Formula, Symmetry, Method, Result
CrTi₂V₃(PO₄)₆, P1, r2SCAN+U, hole mass (at 12° from [01−1]) 20 m_e
Li₃CaReN₃, R3̄, r2SCAN meta-GGA, hole mass (in the ab plane) 1.4 m_e; hole mass (along c) 1.7 m_e
KAg(NO3)2, C2/c, r2SCAN meta-GGA, hole mass (at 17° from [101]) 9.6 m_e; hole mass (along b) 18 m_e; hole mass (at 3° from [10−1]) 49 m_e
Li₂FeV(PO₄)₂, P2₁/m, r2SCAN+U, hole mass (along b) 9.5 m_e
AmTiO3Cl, C2/m, r2SCAN meta-GGA, hole mass (along b) 6.2 m_e; hole mass (at 16° from [101]) 6.6 m_e; hole mass (at 13° from [10−1]) 11 m_e
CsH3P2O6, P-1, r2SCAN meta-GGA, hole mass (at 11° from [011]) 9.5 m_e; hole mass (at 11° from the normal to the bc plane) 44 m_e
MgGaCrO₄, P4₁22, r2SCAN+U, hole mass (in the ab plane) 23 m_e; hole mass (along c) 27 m_e
Bi₃PS₃, P2₁/m, r2SCAN+rVV10, hole mass (along b) 0.11 m_e; hole mass (at 3° from a) 0.22 m_e; hole mass (at 3° from the normal to the ab plane) 0.97 m_e
CsVSeS₂, P1̄, r2SCAN+rVV10, hole mass (along a) 0.73 m_e; hole mass (at 5° from c) 22 m_e
Ag₂HgICl₃, Cm, r2SCAN+rVV10, hole mass (at 2° from c) 1.1 m_e; hole mass (along b) 2.8 m_e; hole mass (at 2° from the normal to the bc plane) 3.2 m_e
K₂C₅O₉N₈, P1̄, r2SCAN meta-GGA, hole mass (along b) 6.2 m_e
NaLiTb₂Se₄, Imma, r2SCAN meta-GGA, hole mass (along a) 0.79 m_e; hole mass (along c) 1.1 m_e; hole mass (along b) 1.4 m_e
Sr₂CrCl₆, P2₁/c, r2SCAN+U+rVV10, hole mass (along b) 14 m_e; hole mass (at 10° from [10−1]) 30 m_e
CsRbAs2P, Fmmm, r2SCAN+rVV10, hole mass (along b) 0.42 m_e; hole mass (along c) 0.89 m_e; hole mass (along a) 0.99 m_e
K₂CuP₄O₁₂, Cc, r2SCAN meta-GGA, hole mass (at 14° from [101]) 41 m_e
Ra₂MnPuO₆, Fmmm, r2SCAN+U, hole mass (along a) 1.4 m_e; hole mass (along b) 1.9 m_e